B at the Σ19 (331)[1-10] symmetric tilt grain boundary in fcc Cu, one solute atom per 1.11 nm² | DFT (PBEsol) (remark: the same calculation in r2SCAN missed its lab check) | segregation energy from interstitial solution in bulk copper to the energetically most favourable site (negative if bound): -1.68 eV